Crystal	Symmetry	Theory	Result
FeSr4O5	Cmcm, #63	r²SCAN+rVV10	ΔE_f -2.70 eV per atom
FeYbB4	Cmmm, #65	r2SCAN meta-GGA	shear modulus 192 GPa; Young's modulus of elasticity 432 GPa